DFT results

When an O dangling bond (single Ge back-bond) near GeO$_{2}$ on Ge(001), model no. 2 (4.3 Å into the amorphous GeO2 from interface 2) is calculated with HSE06 hybrid DFT (remark: one site in one model; shallow levels aren't counted), the Fermi-level-independent charge state within the band gap of Ge is -1 e.